Simulation summary

At the r²SCAN+rVV10 level, a t-HfO2 (101) slab in vacuum (P42/nmc, 6 cation layers) (hkl for a 3.6 × 3.6 × 5.2 Å cell, bare, 2 × (Hf → Y) and 1 V_O per 45 Å² cell, dopants mid-slab) (remark: not checked against measurements; the doped film is only metastable) shows an average effective coordination number of Y of 7.3, an average nearest-neighbor bond length of Y of 2.311 angstrom, a mean Y Bader charge of 2.25 e, a shortest Y–Y distance of 3.52 angstrom, a nearest oxygen vacancy–yttrium distance of 4.07 angstrom and a bond-vector change averaged over bonds far from the dopants of 0.13 angstrom.